First-principles data

Ag4CuNiSn2 (Pm, No. 6), uniaxial [100] strain of +1%, laterally clamped
functional: BLYP
remark: doubtful: it relaxed to a cell whose proportions differ from the given one's by over 8%
mean density of states in a window of roughly ±0.2 eV centred on EF: 0.399 states/eV per atom
strain energy: 0.437 meV atom⁻¹
uniaxial stress (+ tensile, − compressive): 0.622 GPa